Crystal	Symmetry	System	Theory	Remark	Result	experiment
millerite (nickel sulphide)	R3m	(11-20) surface, 18.8 Å thick film	r2SCAN	-	work function 5.3 eV	-
Cu3In2AlO6	C2/m	Vac_O× center (next to 2 Al, 1 Cu and 1 In), supercell size: 36 atoms, reference: pure elements	PBEsol	-	defect formation energy 4.1 eV	-
In3P2Sb(11-20) slab	P3m1	8.6 Å thick film	PBEsol	-	ionization energy 4.9 eV	-
ordered Mg0.25Zn0.75F2	Immm	Vac_F× center (site 1 of 3), 36-atom host supercell	HSEsol	-	calculated widest gap near the Fermi level 4.213 eV; calculated gap between filled and empty levels 1.028 eV; net spin moment of the cell 1 μB; largest spin moment on one atom 0.047 μB	-
ordered In0.5Ga0.5S0.5Se0.5	R3m	-	PBE+D3(BJ)	-	volume 25 Å³/atom	-
CrNbS2Se2	P2/m	sheet, 2 layers	rev-vdW-DF2	-	mean distance to the nearest neighbour 2.429 Å; height between the outermost atoms 9.330 Å; mean spacing of the layers 5.981 Å	-
ordered Ga0.6Al0.4P0.4As0.6(11-20) slab	R3m	4.0 Å thick film	PBE+D3	-	electron affinity 3.7 eV	-
Ta2WSi6(001) slab	C222	6.5 Å thick film	AM05	-	density of states within about 0.2 eV of the Fermi level 0.772 states/eV per atom	-
PbFCl-type calcium hydride bromide	-	2D sheet, 3-layer-thick film	HSE06@PBE	-	calculated smallest direct gap 5.484 eV	-
MoSiC2	P-4m2	B_C center, B doping level: 12.5%	r2SCAN	-	lattice constant a 3.151 Å; lattice constant c 4.808 Å; mean distance from the doped site to its 4 nearest neighbours 2.088 Å; change in volume per atom 1.540 %	-
orthorhombic zinc silicon nitride(100) slab	-	13.1 Å thick film	r2SCAN	-	mean distance to the nearest neighbour 1.771 Å; distance between the film's outermost nuclei 11.60 Å; shortest distance between two atoms 1.636 Å	-
NbSnS2Se2	Pm	2D sheet, 1-layer	rev-vdW-DF2	doubtful: it includes the strain energy of another functional's geometry	energy of formation -0.5 eV/atom	-
ordered Sn0.5Ge0.5S2	P2/m	-	PET-OMat-S+D3(BJ) (machine-learned potential)	-	bulk modulus 39 GPa	-
bcc wolfram(110) slab	-	9.0 Å thick film	PBE	-	mean distance to the nearest neighbour 2.695 Å; distance between the film's outermost nuclei 6.617 Å; shortest distance between two atoms 2.695 Å	-
VMoSTe3	P3m1	-	rVV10	-	density of states within about 0.4 eV of the Fermi level 0.353 states/eV per atom; spin polarisation near the Fermi level -16.02 %; largest spin moment on one atom 0.879 μB	-
In2GaP3(010) slab	Imm2	12.1 Å thick film	HSE06@PBE	-	calculated band gap 1.9 eV	-
gamma-CuI	F-43m	S substituting for I, 1 in 16	r2SCAN	-	lattice constant a 5.968 Å; mean distance from the doped site to its 4 nearest neighbours 2.196 Å; change in volume per atom -2.491 %	-
ordered Hg0.25Mg0.75S0.5Se0.5(11-20) slab	P3m1	10.4 Å thick film	PBEsol	-	electron affinity 4.1 eV	-
Mo3RuSi4	P-6m2	-	PET-OMat-S (machine-learned potential)	-	volume 14 Å³/atom	-
PbSb2O3S3	Cm	neutral O vacancy (site 1 of 2), 27-atom cell, from the pure elements	r2SCAN	-	defect formation energy 2.9 eV	-
Th3ScAs4	Pm-3m	-	PET-MAD-S 1.6 (machine-learned potential)	-	volume 26 Å³/atom	-
defect chalcopyrite zinc indium selenide	-	O_i× center, in-plane strain: -1% biaxial, plane: (001), cell size: 35 atoms, μ_i = μ_i(pure element)	MACE-MPA-0 (machine-learned potential)	-	defect formation energy -0.4 eV	-
ordered Mg0.5Zn0.5O(11-20) slab	P3m1	6.6 Å thick film	BLYP	-	calculated band gap 2.3 eV	Mg0.5Zn0.5O (alloy): band gap 4.5 eV (film)
AuCu3Sn4	Cmce	-	PET-OMat-S (machine-learned potential)	-	bulk modulus 70 GPa	-
NbSeTe	P-6m2	O_i× center, 24-atom host supercell	PBE+D3(BJ)	-	largest shift of a host atom 0.125 Å	-
Al6P3Sb2As	C2	-	PBE0@PBE	-	calculated band gap 2.1 eV	-
LiNbO3-type magnesium metasilicate	-	Vac_Mg× center, supercell size: 40 atoms, reference: pure elements	LDA	doubtful: it includes the strain energy of another functional's geometry	defect formation energy 8.9 eV	-
ordered CdTe0.5Se0.5	Cm	-	r2SCAN	-	energy of formation -0.6 eV/atom	-
HgGeSb2Te5	P3m1	Vac_Sb× center (site 1 of 2), 36-atom host supercell	rev-vdW-DF2	-	mean outward shift of the defect site's first shell of neighbours -0.127 Å; largest shift of a host atom 0.503 Å	-
Ni2TlS2	-	(101) thin film, slab thickness of about 7 Å	PBEsol	-	work function 4.8 eV	-
CaAg	Cmcm	-	r2SCAN	-	density of states within about 0.2 eV of the Fermi level 0.557 states/eV per atom; mean Fermi velocity 5.652 10⁵ m/s	-
Be2AlGa3O8	Pm	-	PBE	-	shear modulus (Hill average) 53.49 GPa; Young's modulus (Hill average) 143.0 GPa; highest zone-centre vibration of the computed cell 834.5 cm⁻¹; energy of mixing from BeGa2O4 and BeAl2O4 in the P21/m structure 5.734 meV/atom; Poisson's ratio (Hill average) 0.337; longitudinal speed of sound in a polycrystal 7.384 km/s	-